Calculated properties

| Crystal | System | Functional | Remark | Infrared intensity (per cell, field normal to the surface) [km/mol] |
|---|---|---|---|---|
| α-cristobalite SiO2(101) surface with 4.9 single silanol groups per nm² | band of the bend of CH bonded to two C and Zr (the 5th highest in wavenumber of 6 such; 2 modes per cell) at the reacting site after the step O-SiMe3* + ZrCp(NMe2)3 → O-Zr(C5H5)(NMe2)2* + SiMe3(NMe2) (earlier: SiMe3(NMe2) binds at O-H and loses NMe2 as HNMe2), slab model with a cell area of 1.6 nm² | rev-vdW-DF2 | not checked against measurements; the product may have lower forms | 0.8 |